When interstitial N neighboring interstitial O (N_i–O_i) in silicon (charge 0, spin 1/2, about Cs symmetry, nucleus: Si with 1 N at 1.75 Å and 3 Si at 2.32 to 2.42 Å, 2.72 Å from the atom with the most spin) is calculated with PBEsol on HSE06 geometries (remark: this charge is never the stable one), the integrated spin magnetization in the atom's Voronoi volume is 0.027 electrons.